Calculated properties

Pt2HfAl (space group P63/mmc), (0001) surface | learned potential, on a structure that it relaxed and DFT didn't | hydrogen adatom adsorption energy Ead predicted by an ML potential on its own relaxed structure: -0.64 eV | carbon adatom adsorption energy Ead predicted by an ML potential on its own relaxed structure: 1.33 eV | E_ads(CH3) from MLIP relaxation: -0.39 eV